DFT results

formula & symmetry & case & theory & remark & result \\
\hline
grain boundary diffusion of Y along the Σ5 (210)[001] symmetric tilt grain boundary in fcc Rh & - & - & r2SCAN & this method missed its lab check; may depend on the cell's width & Y–V pair migration energy along [1$\bar{2}$0] (Rh sites) 3.67 eV; migration activation energy E$_{m}$ of interstitial(cy) Y parallel to [001] 2.30 eV \\
TaC & Fm-3m & free-standing 0.63 nm thick (110) film, 4 atomic layers & PBEsol + non-self-consistent spin-orbit coupling on rescaled r2SCAN geometries & - & density of states at the Fermi level 0.366 states/(eV atom) \\
wurtzite aluminum nitride & P6$_{3}$mc, hexagonal & Ca on the Al site (Ca$_\text{Al}$), charge 0, spin 1/2, about Cs symmetry, nucleus: Al with 4 N at 1.86 to 1.94 Å, 1.94 Å from the atom with the most spin & PBEsol on HSE06 geometries & the isotropic part lacks core polarization & ²⁷Al Fermi contact coupling A$_{iso}$ -15.0 MHz; axial part b of the aluminum-27 hyperfine interaction (A∥ = A$_{iso}$ + 2b) 0.62 MHz \\
hydroxylated wurtzite ZnO(0001) (5.6 bridging OH/nm²) & - & N atom (in C8H24N4Ta; bonded to 2 C and Ta; N-C 1.44 to 1.46 Å, N-Ta 2.10 Å; one of 2 alike) of the adsorbed product of the step O-H* + Ta(NMe2)5 → O-Ta(NMe2)4* + HNMe2, θ = 0.92 nm⁻² & r2SCAN ΔSCF on r2SCAN+rVV10 geometries & not checked against measurements; the slab has an unscreened polarization field; the product may have lower forms & shift of the N 1s binding energy relative to N bonded to 2 C and Ta in gaseous Ta(NMe2)5, mean over 5 alike atoms -2.63 eV; initial-state N 1s chemical shift relative to N bonded to 2 C and Ta in gaseous PDMAT, averaged over 5 such sites -1.73 eV; ΔBE_FS(N 1s) vs. N bonded to 2 C and Ta in gas-phase Ta(N(CH3)2)5, averaged over 5 such atoms -0.90 eV \\
Ge(111):H (1 H per top Ge) & - & etch step (*Ge)SiCl3 → *GeCl + SiCl2(g) (SiCl2 leaving), simulation box with 1.25 nm² in-plane area & r2SCAN+rVV10 & the saddle covers only part of the step & change in outward dipole moment per cell from the initial surface to the transition state -0.32 e Å; partial atomic charge (Hirshfeld) of the reacting Ge in the transition structure 0.09 e; partial atomic charge (Hirshfeld) of the reacting Si in the transition structure 0.18 e; partial atomic charge (Hirshfeld) of the reacting Cl in the transition structure -0.05 e \\
amorphous In-Zn-O with In:Zn = 2:1 & - & 12 O atoms (those within 4 Å of the defect) at an O vacancy (charge 0; the missing O was bonded to 3 In and 1 Zn; nearest metals In at 1.7 Å, In at 2.2 Å, Zn at 2.3 Å, In at 2.7 Å and Zn at 3.4 Å) & r2SCAN & not checked against measurements; a learned potential made the glass; it may ionize in a larger cell & site-averaged initial-state O 1s CLBE shift relative to the same sites without the defect 0.00 eV \\
the reaction Ta((CH3)3CN)(N(CH3)2)3(NH2)* → Ta((CH3)3CN)(N(CH3)2)2(NH2)* + N(CH3)2* on N-terminated ε-TaN(10-11) & - & - & RPBE//rev-vdW-DF2 & this method puts whole depositions too far uphill & surface reaction energy ΔE, each adsorbate in its own cell -2.10 eV \\
wurtzite beryllium oxide & P6$_{3}$mc, hexagonal & H–B defect pair (H$_\text{i}$–B$_\text{Be}$), charge state -2 & r2SCAN & such values missed their lab check, which had only other elements; functionals differ on Be's initial-state shifts & initial-state Be 1s core-level binding-energy shift relative to the perfect crystal (single atom 2.8 Å from the defect center, lower value of the 2 inequivalent sites at that distance) -1.48 eV; initial-state ΔE$_{B}$(Be 1s) w.r.t. perfect crystal (one atom at r = 2.8 Å from defect center, higher-valued of 2 site types at this r) -1.01 eV; initial-state shift in Be 1s core-electron binding energy (ΔCEBE) from its perfect-crystal value, for a single atom 3.0 Å from the defect center -1.47 eV \\